Calculated properties

With r2SCAN+rVV10, we obtain for interstitial N in rhombohedral Bi2Se3 (R-3m) (remark: this charge state isn't settled) a distance between N and its nearest neighbor Se in the +3 charge state of 1.71 angstrom and a distance between N and its nearest neighbor Se in the +1 charge state of 1.79 angstrom.